Computed values

Formula, Symmetry, System, measured, Method, Remark, Result
Rb2Na2SeTe, "P4mm, no. 99", -, -, DFT (PBEsol), -, volume 33.3 Å³ per atom
RbBaHgSb, "F-43m, no. 216", -, -, DFT (PBEsol), doubtful, static dielectric constant 30.1
stannite Ag2ZnSnS4, -, (001) plane strained biaxially by +1%, -, optB86b-vdW, -, volume 23.0 Å³ per atom
LiKSO4, "I-4, no. 82", -, -, r2SCAN meta-GGA, -, formation energy -2.02 eV per atom
Cd2Mg2SSe3, "Amm2, no. 38", -, -, DFT (PBEsol), -, lowest optical phonon at the zone centre (negative if imaginary) 35.04 cm⁻¹; mean electronic relative permittivity 5.753; long-wavelength refractive index (mean over directions) 2.399
ZrTiAu8, P4/m, -, -, HSE06 hybrid DFT, -, volume 17.4 Å³ per atom
RbLiH2I4, I222, -, -, DFT (PBEsol), -, hole mass (harmonic mean over directions) 0.713 m_e; shear modulus (Hill average) 4.70 GPa; Young's modulus (Hill average) 12.13 GPa; Poisson's ratio (Hill average) 0.290; longitudinal speed of sound in a polycrystal 2.049 km/s
hexagonal diamond Si, P63/mmc, +0.5% uniaxial strain along [0001], "unstrained Si (cubic, Fd-3m): density = 2.33 g/cm³ (298 K); unstrained Si (δ-Si, α-La type, P63/mmc): a = 3.8, c = 6.28 Å (decompressed from β-Si)", r2SCAN meta-GGA, -, lattice constant a 3.827 Å; lattice constant c 6.367 Å; density 2.310 g/cm³; mean distance to the nearest neighbour 2.352 Å; shortest distance from Si to its first shell of neighbours 2.352 Å; longest distance from Si to its first shell of neighbours 2.377 Å